Task: estimate the r2SCAN+rVV10 with HSE06 band edges result for an yttrium-site vacancy in RbYS2 (R-3m) (remark: further charges may be stable).
Answer: transition level above valence band (+3/+1) 0.43 eV, transition level below conduction band (+3/+1) 2.83 eV, transition level above valence band (-2/-3) 1.69 eV and transition level below conduction band (-2/-3) 1.58 eV

Task: estimate the r2SCAN with HSE06 band edges result for interstitial hydrogen in Ba3Al(BO3)3 (R-3).
Answer: transition level above valence band (+1/-1) 3.46 eV and transition level below conduction band (+1/-1) 2.89 eV